Computed values

| Compound | Symmetry | Method | Remark | Result |
|---|---|---|---|---|
| ordered SrNiSi2.5Ge0.5 | Amm2, No. 38 | HSE12s | - | density of states within about 0.4 eV of the Fermi level 0.255 states/eV per atom; energy of mixing from SrNiSi3 and SrNiGe3 in the I4mm structure 2.726 meV/atom |
| Sr2Cu2Ga | Immm, No. 71 | GGA-PBEsol | without LO-TO splitting | top optical phonon 193 cm⁻¹ |